Simulation summary

crystal, space group, case, theory, remark, result, experiment
La5O2NS4, C2/m, -, HSE06, -, volume 22.0 Å³/atom, -
YIn2Te4, R-3m, -, r2SCAN+rVV10, -, "barrier to sliding 2.92 meV/Å²; barrier to sliding, at the harder gap if there are two 2.92 meV/Å²", -
Dy5Zn3, I4/mcm, (001) surface, r2SCAN, -, work function 3.86 eV, -
K2Na2NbW3O12, Pmm2, (100) slab, r2SCAN, -, surface energy 1.07 J/m2, -
CdGaSbS, Pmn21, (122) slab, r2SCAN+rVV10, -, surface energy 0.60 J/m2, -
Y8MnAl7O24, P-1, -, r2SCAN0, -, density 5.48 g/cm³; energy above competing phases 12 meV/atom, -
KAg, R-3m, -, rev-vdW-DF2, -, exfoliation energy 10.17 meV/Å², -
Mn2Fe3Al4, P-3m1, (10-13) slab, RPBE, -, adsorption energy of H by RPBE -0.334 eV, -
olivine-type Mg2SiSe4, -, -, HSE06, -, calculated least direct gap 3.07 eV; calculated band gap with spin-orbit coupling 3.06 eV, -
TiTa6W5, Immm, (101) slab, r2SCAN+rVV10, -, surface energy 3.48 J/m2, -
Ti2P, P-62m, (11-21) slab, r2SCAN, "on the second side of (11−21), next to Ti", barrier to splitting adsorbed H2O in r2SCAN 0.12 eV; energy of H2O's fragments side by side in r2SCAN -3.93 eV; transition-state energy for splitting H2O in r2SCAN -1.293 eV, -
BaAl2Ti2O8, P-3, (0001) surface, r2SCAN, -, ionization energy 5.33 eV, -
Cu8Al7BO16, R-3m, (01-15) slab, r2SCAN, perhaps lowered by a distortion, surface energy 1.05 J/m2, -
HoSbTe3, R-3m, (0001) slab, r2SCAN+rVV10, -, surface energy 0.14 J/m2, -
AgIn2AsSe2, Cc, -, r2SCAN, -, net moment 0.00 μB/atom, -
HfCrSi, Pnma, -, r2SCAN, -, density 9.05 g/cm³; energy above competing phases -28 meV/atom; cohesive energy 5.46 eV/atom; states at Fermi level 0.53 per eV per atom, -
Ti5Hg3, Cmmm, -, r2SCAN, -, net moment 0.84 μB/atom, -
BS, P63/mmc, -, optB86b-vdW, -, volume 13.7 Å³/atom, -
Sr2AuP, P21/m, Co-on-Au substitution, "the study of a defect (r2SCAN+rVV10, against HSE06's band edges)", -, "defect's formation energy in mid-gap, under the growth that favours it 1.52 eV", -
YSc3Ni4, P21/m, -, r2SCAN, -, calculated band gap 0.00 eV, -
KTl4Se2I, I4/mcm, -, evGW0 from r2SCAN, -, least direct gap by evGW0 1.11 eV, -
alpha-Mg2GeO4, -, -, HSE06, -, calculated least direct gap 5.50 eV; calculated band gap with spin-orbit coupling 5.50 eV; density 4.03 g/cm³; energy above competing phases 12 meV/atom, "density = 4.029 g/cm³ (olivine, single crystal, 298 K); Mg2GeO4 (spinel, Fd-3m): optical gap = 5.1 eV (film, spectroscopic ellipsometry)"
delafossite LaCuO2, R-3m, -, HSE06, -, net moment 0.00 μB/atom, -
BiO2, C2/c, -, r2SCAN, -, holes' distance to the next band at their edge 0.56 eV, -